## substitution of H2O2 for H2O in aqueous [RuO(H2O)5]²⁺ to form [Ru(HO2)(OH)(H2O)4]²⁺, ligand, in any protonation state: peroxide
PBE0-D3(BJ)/SMD//B3LYP-D4 with 12 explicit outer waters results
remark: not checked against measurements, and ωB97M-V/SMD's mean absolute error on binding constants is 1.8 log units
log_10 K (25 °C): 6.4